When an isolated pair of neutral Zn and Xe atoms (lowest electronic state found, relative to the separate atoms) is calculated with scalar-relativistic PBE0 (remark: not checked against measurements), the pair interaction energy at an interatomic distance of 1.3 Å is 51.26 eV, the pair interaction energy at an interatomic distance of 1.4 Å is 35.35 eV, the pair interaction energy at an interatomic distance of 1.5 Å is 24.68 eV, the pair interaction energy at an interatomic distance of 1.6 Å is 17.43 eV, the pair interaction energy at an interatomic distance of 1.8 Å is 8.989 eV and the pair interaction energy at an interatomic distance of 2 Å is 4.871 eV.

We ran transition-state theory on r2SCAN+rVV10 on an isolated Ru atom adsorbed on the basal plane of single-layer 1T-HfS2 (remark: this method missed its lab check on barriers; a lower route may have been missed) and found that its single-path hopping rate in the most favorable direction at 25 °C is 2.7e-10 s⁻¹, its single-path hopping rate in the most favorable direction at 100 °C is 7.8e-06 s⁻¹, its single-path hopping rate in the most favorable direction at 250 °C is 0.95 s⁻¹ and its single-path hopping rate in the most favorable direction at 400 °C is 630 s⁻¹.

We ran optB88-vdW//r2SCAN+rVV10 on the reaction O-H* + Hf(NMe2)4 → O-Hf(NMe2)3* + HNMe2 (Hf(NMe2)4 = tetrakis(dimethylamido)hafnium) at a full inhibitor layer of acetic acid (bound by AcOH + OH* → C2H3O2* + H2O; 3.9 per nm²), less one molecule per cell, on a-Ta2O5 (4.7 OH/nm²) (lateral cell area: 1.27 nm²) (remark: not checked against measurements; one patch of a glass that a learned potential made; the separated products may be too high; the slab has a lower form) and found that its overall reaction energy, separated reactants to separated products is -1.89 eV.

When La–Ce co-doped polar o-phase HfO2 (Pca2_1) with La on 6.25% and Ce on 3.12% of cation sites, compensated by vacancies on 1.56% of O sites (relaxed lattice parameters and positions (zero stress), one Hf29La2CeO63 SQS, no configurational averaging) is calculated with r2SCAN+rVV10, the mean Bader net atomic charge on lanthanum is 2.13 e, the mean Bader net atomic charge on hafnium is 2.72 e, the mean Bader net atomic charge on cerium is 2.41 e and the mean Bader net atomic charge on oxygen is -1.36 e.

When a surface Ru atom (bonded to 6 Al and 4 Ru, and to C of the adsorbate; 0.1 Å above the adsorbate-free surface's top heavy atom) beside intact adsorbed Mo(CO)6 on pristine RuAl (110) facet (surface coverage 1.00 nm⁻²) is calculated with PBEsol ΔSCF on r2SCAN+rVV10 geometries (remark: its lab check passed, but had no case like this; its calibration, in a metal, may not carry over; at best metastable, as a reacted form is lower), the Ru 3d5/2 core-level binding energy relative to E_F (calibrated against one experimental peak) is 279.17 eV.

We ran RPBE//r2SCAN+rVV10 on the removal of one surface atom as Al(g) on O-covered Al(110) at a coverage of 13.3 O atoms/nm², starting from the clean surface (lateral cell area of 0.90 nm²) (remark: not checked against measurements; a rebuilt layer, which a real surface needn't reach; an upper bound) and found that its removal energy at the easiest site found, with any ligands taken from the surface is 3.94 eV.

When an isolated pair of neutral Mn and Hf atoms (lowest electronic state found, head-on collision, by centre-of-mass energy) is calculated with scalar-relativistic ωB97M-V (remark: not checked against measurements; lacks spin-orbit coupling, which matters here), the classical turning point at 1 eV is 1.911 Å, the classical turning point at 3 eV is 1.692 Å, the classical turning point at 10 eV is 1.457 Å, the classical turning point at 30 eV is 1.259 Å and the classical turning point at 100 eV is 1.034 Å.

When an O atom (bonded to 1 In, 1 Ga and 1 Zn; 2.69 Å from the defect) at interstitial H (charge -1; as a hydroxyl; nearest metals Ga at 2.4 Å, In at 2.5 Å, In at 2.6 Å, In at 2.8 Å and Ga at 3.0 Å) in amorphous InGaZnO4 with a low mass density of 4.75 g cm⁻³ is calculated with r2SCAN (remark: not checked against measurements; a learned potential made the glass; it may ionize in a larger cell; metals trap two of the electrons, and in HSE06 such forms are almost never as stable as charge +1; without the cell's charged background, about 0.2 eV higher per unit of positive charge; with the core hole its sign may differ), the initial-state O 1s core-level binding energy shift relative to the O average in the defect-free film is -0.20 eV and the change in the atom's initial-state O 1s binding energy on introducing the defect is -0.32 eV.

We ran LDA on polar orthorhombic (Pca21) HfO2 with Cr on 6.25% of the cation sites and compensating vacancies on 1.56% of the O sites (stress-free, one quasi-random Hf30Cr2O63 cell, single domain, axis 1 the long one and 3 along the polarization as counted from fluorite) (remark: not checked against measurements) and found that its C11 is 397 GPa, its C22 is 402 GPa, its C33 is 382 GPa, its C23 is 138 GPa, its C13 is 130 GPa and its C12 is 164 GPa.

We ran r2SCAN on a Cu substitutional on Al in TiAlN2 (space group I41/amd, No. 141) (alloy with ordered site occupancies) (remark: not checked against measurements) and found that its dissolution energy of Cu with elemental bulk Cu and Al as reference states is 2.98 eV.

We ran r2SCAN+rVV10 on an isolated Cu adatom at an Ag-alloyed A-type step edge on Cu(111) (Ag in alternate edge sites) (remark: this method missed its lab check on barriers; the added element's arrangement is assumed) and found that its E_a for hopping on the upper terrace is 0.064 eV, its activation energy for adatom hopping along the foot of the step is 0.299 eV, its downhill hopping barrier across the step, from the upper edge is 0.812 eV, its ΔE_ES for the hopping mechanism, E_TS(descent) − E_TS(terrace) is 0.681 eV, its push-out barrier for step descent, from the upper edge is 0.309 eV and its ΔE_ES for the exchange mechanism, E_TS(descent) − E_TS(terrace) is 0.178 eV.

We ran RPBE//r2SCAN+rVV10 on the reaction O-Co(C5H5)* + H2O + H2O → O-Co(OH)* + CpH + H2O (co-reactant's ligand exchange; following O-H* + CoCp2 → O-Co(C5H5)* + CpH; the grafted Co is bonded to one O and one OH of the surface) on hydroxylated α-cristobalite SiO2(101) with 4.9 single silanols per nm² (1.63 nm² slab cell) (remark: r2SCAN+rVV10 missed its lab check on barriers; a spin crossing wasn't calculated; the reference surface isn't in its lowest form; the reference surface relaxed to a lower form) and found that its ΔE‡ (from the adsorbed state) is 1.20 eV, its apparent activation energy (TS relative to the separated reactants) is 0.40 eV, its E_a,rev (from adsorbed products) is 0.75 eV and its E_a,overall incl. desorption (largest energy increase from any state to a later one) is 1.20 eV.

When S on N's site in beta-Si3N4 (space group P63/m) (on the N site with 3 Si neighbours at a mean 1.73 Å, net spin 0 μB at charge +1 and 1 μB at charge 0) is calculated with HSE06 + one-dimensional multiphonon theory (remark: one charge is never the lowest (negative U); one vibration describes it poorly; from an extrapolated curve; near or past the s-wave limit, so it only shows fast capture; such values missed their lab check badly, and real capture can be far faster), the direct MPE electron capture cross section at room temperature (initial charge +1) is 7.8e-14 cm², the direct MPE electron capture cross section at 150 K (initial charge +1) is 9.7e-14 cm², the direct MPE electron capture cross section at 450 K (initial charge +1) is 7.2e-14 cm², the direct multiphonon rate coefficient for electron capture at room temperature into the defect with initial charge q = +1 is 1.1e-06 cm³/s and the E_a of the electron capture cross section around 300 K, defect initially in charge state +1 is 0.00 eV.

We ran r2SCAN+rVV10 on polar orthorhombic (Pca21) ZrO2 with Al on 6.25% of the cation sites, Ge on 3.12% of the cation sites and compensating vacancies on 1.56% of the O sites (stress-free, one quasi-random Zr29Al2GeO63 cell, single domain, axis 1 the long one and 3 along the polarization as counted from fluorite) (remark: the polar phase is strongly distorted) and found that its piezoelectric tensor component e33 at fixed internal coordinates is 0.50 C/m², its e33 (internal-strain contribution) is -1.97 C/m² and its unrelaxed-ion elastic constant C33 is 443 GPa.

We ran scalar-relativistic r2SCAN on an isolated pair of neutral B and Au atoms (lowest electronic state found, classical scattering by the repulsive part of the potential, by centre-of-mass energy) (remark: not checked against measurements) and found that its momentum-transfer cross section at 100 eV is 2.60 Å², its momentum-transfer cross section at 300 eV is 1.56 Å², its momentum-transfer cross section at 1000 eV is 0.757 Å² and its momentum-transfer cross section at 3000 eV is 0.344 Å².

When the gas-phase dissociative ionization e⁻ + CHCl2I → CCl2I + H⁺ + 2 e⁻ is calculated with CCSD(T)//ωB97X-D3(BJ), the thermochemical reaction threshold ΔE(0 K) is 17.52 eV.